DFT results

When one H2 molecule on free-standing monolayer 1H-WSe2 with two Se vacancies, one in each face and as close as they can be (dissociated and chemisorbed) is calculated with r2SCAN+rVV10 (remark: one such state, which may not be the lowest), the calculated Γ–Γ electronic gap with 79 membrane atoms per supercell is 0.73 eV.

When one Cl2 molecule on free-standing monolayer h-BN with a ten-atom hole (two fused rings) whose 8 rim atoms each carry one H (the relaxed defect's two sides differ, and one is called the upper, dissociated) is calculated with HSE06-D3(BJ) on r2SCAN+rVV10 geometries (remark: bonds of the sheet break open; the molecule pulls one of the sheet's atoms from its place; HCl comes free of the sheet; one such state, which may not be the lowest), the calculated Γ–Γ electronic gap with 94 membrane atoms per supercell is 5.38 eV.

When one HF molecule on a defect-free, unsupported hexagonal SiO2 bilayer membrane (at the physisorption minimum) is calculated with HSE06-D3(BJ) on r2SCAN+rVV10 geometries, the calculated Γ–Γ electronic gap with 84 membrane atoms per supercell is 7.35 eV.

When one Ar atom on free-standing monolayer h-BN with a four-atom hole (one N and its three neighbours) whose 6 rim atoms are replaced by O (at the physisorption minimum) is calculated with HSE06-D3(BJ) on r2SCAN+rVV10 geometries, the calculated Γ–Γ electronic gap with 68 membrane atoms per supercell is 5.84 eV.

We ran HSE06-D3(BJ) on r2SCAN+rVV10 geometries on one Ne atom on free-standing monolayer h-BN with a six-atom hole (one ring) whose 6 rim atoms each carry one H (at the physisorption minimum) and found that its calculated Γ–Γ electronic gap with 72 membrane atoms per supercell is 5.65 eV.

When one H2 molecule on free-standing monolayer 1H-WS2 with one S vacancy in the upper face (dissociated and chemisorbed) is calculated with HSE06-D3(BJ) on r2SCAN+rVV10 geometries (remark: one such state, which may not be the lowest), the calculated Γ–Γ electronic gap with 80 membrane atoms per supercell is 1.78 eV.

We ran HSE06-D3(BJ) on r2SCAN+rVV10 geometries on one O2 molecule on free-standing monolayer 1H-MoS2 with one S vacancy in the upper face (dissociated and chemisorbed) (remark: bonds of the sheet break open; one such state, which may not be the lowest) and found that its calculated Γ–Γ electronic gap with 80 membrane atoms per supercell is 2.10 eV.

When a single B atom on a pristine freestanding h-BN monolayer (transition-state structure for through-plane transport) is calculated with r2SCAN+rVV10 (remark: bonds of the sheet break open; changing places with one of the sheet's atoms may be far easier), the calculated Γ–Γ electronic gap with 72 membrane atoms per supercell is 1.18 eV.

When one Kr atom on free-standing monolayer h-BN with a four-atom hole (one N and its three neighbours) whose 6 rim atoms are replaced by O (transition-state structure for through-plane transport) is calculated with r2SCAN+rVV10, the calculated Γ–Γ electronic gap with 68 membrane atoms per supercell is 5.35 eV.

When atomic helium (one atom) on a freestanding monolayer h-BN nanosheet with a single N-site vacancy (TS geometry for translocation, relaxed defect not the same on both sides, one termed the upper side) is calculated with r2SCAN+rVV10, the calculated Γ–Γ electronic gap with 71 membrane atoms per supercell is 1.84 eV.